First-principles data

OH-terminated α-cristobalite SiO2(101) with 4.9 single Si-OH groups per nm², loss peak (mostly the O-H stretch of hydrogen-bonded OH bonded to Si) in the infrared difference spectrum (after less before, reacting groups only, field normal to the surface, 20 cm-1 line width) of the step O-Hf(C5H5)(OH)2* + H2O → O-Hf(OH)3* + CpH (earlier: HfCp(NMe2)3 binds at O-H and loses NMe2 as HNMe2, then H2O replaces the grafted group's NMe2 with OH, releasing HNMe2 (twice)), 1.6 nm² cell by r2SCAN+rVV10 (remark: not checked against measurements; the product may have lower forms) → decrease in IR intensity per cell (single-line equivalent, matched by peak height) 240 km/mol
OH-terminated amorphous InGaZnO4 (6.9 OH nm⁻²), loss peak (mostly the O-H stretch of hydrogen-bonded OH bonded to Ga and In) in the infrared difference spectrum (after less before, reacting groups only, field normal to the surface, 20 cm-1 line width) of the step O-H* + WF6 → O-WF5* + HF, 1.2 nm² cell by r2SCAN+rVV10 (remark: not checked against measurements; one small patch, and a learned potential made the glass; the product may have lower forms) → decrease in IR intensity per cell (single-line equivalent, matched by peak height) 9.2 km/mol